Computed values

tetragonal Au₄TiZr₂ (I4mm, no. 107) by DFT-r2SCAN => density 12.97 g/cm³, cohesive energy 4.82 eV/atom, states at Fermi level 0.501 per eV per atom
tetragonal Au₁₅Cu₃₀Rb₁₄ (P4/mmm, no. 123) by DFT-r2SCAN => density 7.57 g/cm³, energy above competing phases 60 meV/atom, cohesive energy 3.13 eV/atom, states at Fermi level 0.16 per eV per atom
Ti5V4Fe15Si8 (F-43m) by DFT-r2SCAN => density 6.87 g/cm³, energy above competing phases 92 meV/atom, cohesive energy 5.05 eV/atom, states at Fermi level 0.29 per eV per atom
As2S3 (C2) by r²SCAN+rVV10 => density 3.42 g/cm³, energy above competing phases 9 meV/atom, cohesive energy 3.22 eV/atom [experiment: As2S3 (phase not stated): density = 3.46 g/cm³, cohesive energy = 3.32 eV per atom (heats of formation)]
chalcopyrite MgSiP2 (I-42d) by DFT-r2SCAN => density 2.28 g/cm³, energy above competing phases -77 meV/atom, cohesive energy 3.81 eV/atom [experiment: density = 2.29 g/cm³ (chalcopyrite, from lattice constants)]
orthorhombic MgCa₄S₅ (Immm, no. 71) by DFT-r2SCAN => density 2.60 g/cm³, energy above competing phases 28 meV/atom, cohesive energy 4.76 eV/atom
tetragonal Al₃RuMn (I4mm, no. 107) by DFT-r2SCAN => density 5.71 g/cm³, cohesive energy 4.56 eV/atom, states at Fermi level 0.379 per eV per atom
monoclinic TaBP₂O₉ (Cc, no. 9) by DFT-r2SCAN => density 4.16 g/cm³, cohesive energy 6.20 eV/atom
rhombohedral CdBi₂I₂ (R-3m, no. 166) by r²SCAN+D4 => density 6.82 g/cm³
tetragonal Ta₂Sc₂C₃N (I4/mmm, no. 139) by DFT-r2SCAN => density 9.19 g/cm³, energy above competing phases 52 meV/atom, cohesive energy 7.56 eV/atom, states at Fermi level 0.17 per eV per atom
cubic InZr₃ (Pm-3m, no. 221) by r²SCAN+rVV10 => density 7.33 g/cm³, energy above competing phases -44 meV/atom, cohesive energy 5.46 eV/atom, states at Fermi level 0.69 per eV per atom
Ho4NiGa12 (Im-3m) by DFT-r2SCAN => density 8.50 g/cm³, energy above competing phases 7 meV/atom, states at Fermi level 0.17 per eV per atom
orthorhombic MgSe₂ (Pnnm, no. 58) by DFT-r2SCAN => density 4.34 g/cm³, energy above competing phases 40 meV/atom, cohesive energy 3.21 eV/atom
monoclinic ZnN₄H₈Cl₂ (C2/m, no. 12) by r²SCAN+rVV10 => density 2.42 g/cm³, energy above competing phases 150 meV/atom, cohesive energy 3.30 eV/atom
NaLi2Ba4AgB4S12 (P21) by DFT-r2SCAN => density 3.23 g/cm³, energy above competing phases 32 meV/atom, cohesive energy 4.51 eV/atom
ScW2C3 (P63/mmc) by DFT-PBEsol => density 11.68 g/cm³, energy above competing phases 7 meV/atom, states at Fermi level 0.38 per eV per atom
MnTa2NbS6 (P-1) by DFT-r2SCAN => density 6.19 g/cm³, energy above competing phases 103 meV/atom, cohesive energy 5.52 eV/atom, states at Fermi level 0.21 per eV per atom
cubic ScY₃O₆ (Ia-3, no. 206) by DFT-r2SCAN => density 4.79 g/cm³, energy above competing phases 29 meV/atom, cohesive energy 7.19 eV/atom
HfNb4Mo (P-3m1) by DFT-r2SCAN => density 9.89 g/cm³, energy above competing phases 85 meV/atom, cohesive energy 6.25 eV/atom, states at Fermi level 1.35 per eV per atom
tetragonal Ga₂MgGeSb₄ (I-4, no. 82) by r²SCAN+rVV10 => density 5.05 g/cm³, energy above competing phases 72 meV/atom, cohesive energy 3.02 eV/atom
tetragonal Ag₃Co (P4/nmm, no. 129) by DFT-r2SCAN => density 10.13 g/cm³, energy above competing phases 25 meV/atom, cohesive energy 3.31 eV/atom, states at Fermi level 0.45 per eV per atom
Ba3SnTe (Pnma) by DFT-r2SCAN => density 4.45 g/cm³, energy above competing phases 123 meV/atom, cohesive energy 3.52 eV/atom
tetragonal AlInCdTe₄ (I-4, no. 82) by r²SCAN+rVV10 => density 5.38 g/cm³, energy above competing phases -4 meV/atom, cohesive energy 3.03 eV/atom
hexagonal NbB₂ by DFT-r2SCAN => density 6.86 g/cm³, energy above competing phases 2 meV/atom, cohesive energy 7.00 eV/atom, states at Fermi level 0.33 per eV per atom [experiment: density = 6.97 g/cm³ (hexagonal), cohesive energy = 480.3 kcal/mol (derived from the formation enthalpy)]